Y2Ir2In in #71, -1.5% biaxial strain parallel to (100) by MS-PBEl → electronic DOS in a window of about ±0.2 eV centered on the Fermi energy 0.686 states/eV per atom, strain energy Es 4.936 meV atom⁻¹, mean biaxial stress (tension positive) -2.518 GPa
rubidium auride oxide in #221, cell parameters taken from K3AuO by DFT-LDA → electronic DOS in a window of about ±0.2 eV centered on the Fermi energy 0.453 states/eV per atom
D1a WNi4, uniaxial strain ∥ [110]: -2.4% by HSE06 hybrid DFT → electronic DOS in a window of about ±0.2 eV centered on the Fermi energy 0.532 states/eV per atom, strain energy Es 4.960 meV atom⁻¹, axial stress under uniaxial loading (tensile positive) -5.731 GPa
AlB2-type ScZn2, -3% biaxial strain parallel to (0001), zero out-of-plane strain by DFT-LDA → electronic DOS in a window of about ±0.2 eV centered on the Fermi energy 0.680 states/eV per atom, mean magnitude of the group velocity on the Fermi surface 4.620 10⁵ m/s, strain energy Es 29.33 meV atom⁻¹, mean biaxial stress (tension positive) -10.43 GPa